{"formula": "PtPdTe2S2", "sg": "#6", "case": "-0.8% isotropic strain within the (001) plane", "xc": "rev-vdW-DF2", "density of states within about 0.2 eV of the Fermi energy [states/eV per atom]": 0.366, "E_strained − E_unstrained [meV/atom]": 0.970, "average in-plane stress (tensile positive) [GPa]": -0.933}
{"formula": "Pd3Ga2Sn2", "sg": "#8", "xc": "SevenNet-l3i5 (machine-learned potential)", "frequency of the lowest Γ-point optical mode (negative values denote imaginary frequencies) [cm⁻¹]": 59.81}